## rhombohedral Cs4BaSn3Se9 (space group R3, #146)
r²SCAN+rVV10 results
5p-projected electron count per Sn site in the occupied bands: 2.1
4p-projected electron count per Se site in the occupied bands: 4.8
occupied Se 4p band center relative to the valence band maximum: -1.27 eV

## tetragonal CaRh2Si2 (space group I4/mmm, #139)
r2SCAN meta-GGA results
4d-projected electron count per Rh site in the occupied bands: 8.5
normalized first moment of the occupied Rh 4d projected density of states about EF: -3.36 eV
3p-projected electron count per Si site in the occupied bands: 3.0
normalized first moment of the occupied Si 3p projected density of states about EF: -3.82 eV

## CrSe3 (space group P21/c)
r²SCAN+rVV10 results
3d-projected electron count per Cr site in the occupied bands: 4.8
occupied Cr 3d band center relative to the valence band maximum: -1.96 eV
4p-projected electron count per Se site in the occupied bands: 4.3
occupied Se 4p band center relative to the valence band maximum: -2.95 eV

## hexagonal Ba2Pd6As3 (space group P-62m, #189)
r2SCAN meta-GGA results
4p-projected electron count per As site in the occupied bands: 3.9
normalized first moment of the occupied As 4p projected density of states about EF: -3.46 eV

## CsCl-type CaTl (space group Pm-3m, #221)
r2SCAN meta-GGA results
6s-projected electron count per Tl site in the occupied bands: 1.7
normalized first moment of the occupied Tl 6s projected density of states about EF: -6.62 eV
6p-projected electron count per Tl site in the occupied bands: 2.7
normalized first moment of the occupied Tl 6p projected density of states about EF: -1.49 eV

## Zr6Ru5Pd (space group Immm)
r2SCAN meta-GGA results
4d-projected electron count per Zr site in the occupied bands: 2.9
normalized first moment of the occupied Zr 4d projected density of states about EF: -2.93 eV
4d-projected electron count per Ru site in the occupied bands: 7.4
normalized first moment of the occupied Ru 4d projected density of states about EF: -2.79 eV
4d-projected electron count per Pd site in the occupied bands: 9.2
normalized first moment of the occupied Pd 4d projected density of states about EF: -4.10 eV

## Fe3GeN (space group P-4m2)
r2SCAN meta-GGA results
3d-projected electron count per Fe site in the occupied bands: 6.7
normalized first moment of the occupied Fe 3d projected density of states about EF: -3.06 eV
4s-projected electron count per Ge site in the occupied bands: 1.6
normalized first moment of the occupied Ge 4s projected density of states about EF: -9.79 eV
4p-projected electron count per Ge site in the occupied bands: 3.2
normalized first moment of the occupied Ge 4p projected density of states about EF: -4.28 eV

## monoclinic Ca2ZnSi (space group P21/m, #11)
r2SCAN meta-GGA results
3d-projected electron count per Zn site in the occupied bands: 10
normalized first moment of the occupied Zn 3d projected density of states about EF: -7.42 eV
3p-projected electron count per Si site in the occupied bands: 4.4
normalized first moment of the occupied Si 3p projected density of states about EF: -1.84 eV

## SrMgZrPt2 (space group I-4m2)
r2SCAN meta-GGA results
4d-projected electron count per Zr site in the occupied bands: 3.2
normalized first moment of the occupied Zr 4d projected density of states about EF: -2.64 eV
5d-projected electron count per Pt site in the occupied bands: 9.2
normalized first moment of the occupied Pt 5d projected density of states about EF: -3.75 eV

## Pd3CuGa2 (space group Ibam)
r2SCAN meta-GGA results
4p-projected electron count per Ga site in the occupied bands: 2.1
normalized first moment of the occupied Ga 4p projected density of states about EF: -3.59 eV

## orthorhombic RbPtUTe3 (space group Cmcm, #63)
r²SCAN+rVV10 results
4p-projected electron count per Rb site in the occupied bands: 6.0
normalized first moment of the occupied Rb 4p projected density of states about EF: -11.73 eV
5d-projected electron count per Pt site in the occupied bands: 9.0
normalized first moment of the occupied Pt 5d projected density of states about EF: -3.03 eV
6d-projected electron count per U site in the occupied bands: 2.7
5f-projected electron count per U site in the occupied bands: 3.0

## monoclinic CsKInCl3 (space group C2/m, #12)
r²SCAN+rVV10 results
5p-projected electron count per In site in the occupied bands: 1.1
3p-projected electron count per Cl site in the occupied bands: 5.7
occupied Cl 3p band center relative to the valence band maximum: -2.98 eV

## LaAgSeS (space group R-3m)
r²SCAN+rVV10 results
4d-projected electron count per Ag site in the occupied bands: 9.9
occupied Ag 4d band center relative to the valence band maximum: -3.23 eV
5d-projected electron count per La site in the occupied bands: 1.8
4f-projected electron count per La site in the occupied bands: 0.2
occupied La 4f band center relative to the valence band maximum: -1.32 eV
4p-projected electron count per Se site in the occupied bands: 4.9

## RbAuScTe3 (space group P21/m)
r²SCAN+rVV10 results
4p-projected electron count per Rb site in the occupied bands: 6.0
normalized first moment of the occupied Rb 4p projected density of states about EF: -11.23 eV
5d-projected electron count per Au site in the occupied bands: 9.7
normalized first moment of the occupied Au 5d projected density of states about EF: -4.03 eV
3d-projected electron count per Sc site in the occupied bands: 1.7
normalized first moment of the occupied Sc 3d projected density of states about EF: -1.87 eV

## monoclinic Ca2MnNbO6 (space group P21/m, #11)
r²SCAN+U results
3d-projected electron count per Mn site in the occupied bands: 4.9
occupied Mn 3d band center relative to the valence band maximum: -3.63 eV
4d-projected electron count per Nb site in the occupied bands: 2.6
occupied Nb 4d band center relative to the valence band maximum: -4.77 eV
2p-projected electron count per O site in the occupied bands: 5.1
occupied O 2p band center relative to the valence band maximum: -3.10 eV

## KAg3Te2 (space group C2/m)
r²SCAN+rVV10 results
3p-projected electron count per K site in the occupied bands: 6.0
occupied K 3p band center relative to the valence band maximum: -14.58 eV
4d-projected electron count per Ag site in the occupied bands: 9.9
occupied Ag 4d band center relative to the valence band maximum: -4.44 eV
5s-projected electron count per Te site in the occupied bands: 1.8
occupied Te 5s band center relative to the valence band maximum: -11.35 eV

## Ag2PdCl5 (space group Cmcm)
r²SCAN+rVV10 results
4d-projected electron count per Ag site in the occupied bands: 9.9
normalized first moment of the occupied Ag 4d projected density of states about EF: -2.33 eV
4d-projected electron count per Pd site in the occupied bands: 8.5
normalized first moment of the occupied Pd 4d projected density of states about EF: -3.42 eV
3p-projected electron count per Cl site in the occupied bands: 5.4
normalized first moment of the occupied Cl 3p projected density of states about EF: -3.30 eV

## orthorhombic Sc6MnGa5 (space group Immm, #71)
r2SCAN meta-GGA results
3d-projected electron count per Sc site in the occupied bands: 1.9
normalized first moment of the occupied Sc 3d projected density of states about EF: -1.81 eV
3d-projected electron count per Mn site in the occupied bands: 5.6
normalized first moment of the occupied Mn 3d projected density of states about EF: -2.83 eV
4s-projected electron count per Ga site in the occupied bands: 1.2
normalized first moment of the occupied Ga 4s projected density of states about EF: -6.65 eV

## cubic K2LiZnF6 (space group Fm-3m, #225)
r2SCAN meta-GGA results
3p-projected electron count per K site in the occupied bands: 6.0
normalized first moment of the occupied K 3p projected density of states about EF: -9.64 eV
3d-projected electron count per Zn site in the occupied bands: 9.7
normalized first moment of the occupied Zn 3d projected density of states about EF: -4.59 eV
2p-projected electron count per F site in the occupied bands: 5.7
normalized first moment of the occupied F 2p projected density of states about EF: -1.78 eV

## monoclinic Sc3I7Cl (space group Cm, #8)
r²SCAN+rVV10 results
3d-projected electron count per Sc site in the occupied bands: 1.7
normalized first moment of the occupied Sc 3d projected density of states about EF: -3.71 eV
5p-projected electron count per I site in the occupied bands: 5.3
normalized first moment of the occupied I 5p projected density of states about EF: -3.83 eV
3p-projected electron count per Cl site in the occupied bands: 5.4
normalized first moment of the occupied Cl 3p projected density of states about EF: -6.30 eV

## orthorhombic Ba2ZnZrS5 (space group Cmc21, #36)
r²SCAN+rVV10 results
5p-projected electron count per Ba site in the occupied bands: 6.0
occupied Ba 5p band center relative to the valence band maximum: -11.83 eV
3d-projected electron count per Zn site in the occupied bands: 10
occupied Zn 3d band center relative to the valence band maximum: -5.96 eV
4d-projected electron count per Zr site in the occupied bands: 2.6
3p-projected electron count per S site in the occupied bands: 5.1

## orthorhombic Sc3Ir2Si4 (space group Pnma, #62)
r2SCAN meta-GGA results
3d-projected electron count per Sc site in the occupied bands: 1.9
normalized first moment of the occupied Sc 3d projected density of states about EF: -2.23 eV
5d-projected electron count per Ir site in the occupied bands: 8.1
normalized first moment of the occupied Ir 5d projected density of states about EF: -3.65 eV
3p-projected electron count per Si site in the occupied bands: 3.0
normalized first moment of the occupied Si 3p projected density of states about EF: -3.92 eV

## monoclinic La2MgPtO6 (space group P21/c, #14)
r2SCAN meta-GGA results
5d-projected electron count per La site in the occupied bands: 1.1
occupied La 5d band center relative to the valence band maximum: -3.36 eV
4f-projected electron count per La site in the occupied bands: 0.2
occupied La 4f band center relative to the valence band maximum: -2.36 eV
5d-projected electron count per Pt site in the occupied bands: 7.6
occupied Pt 5d band center relative to the valence band maximum: -3.75 eV

## CaNi5As3 (space group Cmcm)
r2SCAN meta-GGA results
3d-projected electron count per Ni site in the occupied bands: 8.9
normalized first moment of the occupied Ni 3d projected density of states about EF: -2.19 eV
4s-projected electron count per As site in the occupied bands: 1.7
normalized first moment of the occupied As 4s projected density of states about EF: -12.45 eV
4p-projected electron count per As site in the occupied bands: 4.0
normalized first moment of the occupied As 4p projected density of states about EF: -4.80 eV